Computed values

Pd5Mn2Sb [I4/mmm, No. 139]
functional: DFT (LDA)
magnetic moment per atom: 0.00 Bohr magnetons per atom

Li2BaCrO4 [I-42m], spins up-up-down-down
functional: DFT-HSE06
magnetic moment per atom: 0.00 Bohr magnetons per atom

Mn2RuAuSb2 [P-4m2, No. 115], ε = +3% along [110], all other strain components zero
functional: rMS-RPBEl
magnetic moment per atom: 1.31 Bohr magnetons per atom

LaRh2O6 [P-31m, No. 162]
functional: WC
magnetic moment per atom: 0.30 Bohr magnetons per atom